At the r2SCAN+rVV10 level, the band of the antisymmetric C-H stretch of CH2 bonded to C and N (mixed with the symmetric C-H stretch of CH3 bonded to C; 2 modes per cell) at the reacting site after the step O-H* + O-Hf(NEtMe)3* → (O)2Hf(NEtMe)2* + HNEtMe (earlier: Hf(NEtMe)4 binds at O-H and loses NEtMe as HNEtMe) on amorphous SiO2 with 4.1 OH per nm² (1.5 nm² cell) (remark: not checked against measurements; one small patch, and a learned potential made the glass; the product may have lower forms) shows an infrared intensity (per cell, field normal to the surface) of 5.8 km/mol.
According to harmonic transition-state theory on optB88-vdW//rev-vdW-DF2, the reaction Ni(CH2CHCH2)(Cp)* → Ni(cyclo[CCHCHCHCH])(CH2CHCH2)* + H* on Si-terminated NiSi2(111) precovered with 5.2 I per nm² (1.15 nm² cell) (remark: the same calculation in rev-vdW-DF2 missed its lab check on clean surfaces' barriers; the surface itself rearranges; DFT didn't follow the whole path; may be too fast, as any rise to the separated fragments isn't counted) has a log10 of the forward rate constant in s⁻¹ (200 °C) of -9.8, a log10 of the forward rate constant in s⁻¹ (300 °C) of -6.0, a log10 of the forward rate constant in s⁻¹ (400 °C) of -3.3 and a log10 of the reaction probability per collision from the gas (300 °C, if the layer doesn't block it) of -14.6.